The (001) surface of La2GaGe2 [C2/m] was studied in DFT-r2SCAN, where its work function equals 3.77 eV.